SOGGA11 gives RuRhZnSn [F$\bar{4}$3m] a DOS near E$_{F}$ (about ±0.2 eV) of 0.322 states/eV per atom and an average Fermi velocity of 7.169 10⁵ m/s.